Simulation summary

| Crystal | Case | Functional | Remark | Shortest bond from adsorbate S to surface Mo [Å] |
|---|---|---|---|---|
| HexSH adsorbed on bare Mo(110) | coverage 0.89 per nm², intact | rev-vdW-DF2 | at best metastable, as a reacted form is lower in r2SCAN+rVV10 | 2.44 |